Calculated properties

Within rev-vdW-DF2, Zr substituting for one Rh atom at a depth of 3.7 Å in Rh(100) is found to have a height of Zr above the clean surface's top atoms of -3.72 Å, a displacement of Zr from the lattice site of 0.02 Å, a distance from Zr to the nearest Rh of 2.73 Å, a Bader charge of Zr of 1.56 e and a largest displacement of a host atom of 0.11 Å.
Within rev-vdW-DF2, Zr substituting for one Ru atom at a depth of 0.3 Å in Ru(101̄1) is found to have a height of Zr above the clean surface's top atoms of 0.20 Å, a displacement of Zr from the lattice site of 0.53 Å, a distance from Zr to the nearest Ru of 2.58 Å, a Bader charge of Zr of 1.36 e and a largest displacement of a host atom of 0.12 Å.
Within rev-vdW-DF2, Zr substituting for one Pd atom at a depth of 3.9 Å in Pd(100) is found to have a height of Zr above the clean surface's top atoms of -3.84 Å, a displacement of Zr from the lattice site of 0.04 Å, a distance from Zr to the nearest Pd of 2.75 Å, a Bader charge of Zr of 1.69 e and a largest displacement of a host atom of 0.10 Å.